When Zn2AsSe [P-4m2, tetragonal] is calculated with r2SCAN meta-GGA, the spin polarisation of the current, negative for the minority spin is 0.00 %, the lowest plasma frequency of any direction is 1.60 eV, the highest plasma frequency of any direction is 4.74 eV, the resistivity times mean free path is 23.6 10⁻¹⁶ Ω m², the resistivity times mean free path, along the best axis is 16.9 10⁻¹⁶ Ω m² and the resistivity times mean free path, along the worst axis is 116.6 10⁻¹⁶ Ω m².